Computed values

## trigonal Zr6CO2 (P-31m, #162)
r2SCAN meta-GGA results
volumetric mass density: 6.71 g/cm³
formation energy ΔE_cp relative to the most competing phases: 71 meV atom⁻¹
crystal binding energy relative to isolated atoms: 6.79 eV/atom
electronic density of states at the Fermi level N(E_F): 0.82 per eV per atom

## monoclinic LiAg2GaF6 (P21/c, #14)
r2SCAN meta-GGA results
volumetric mass density: 5.81 g/cm³
formation energy ΔE_cp relative to the most competing phases: -13 meV atom⁻¹
crystal binding energy relative to isolated atoms: 3.85 eV/atom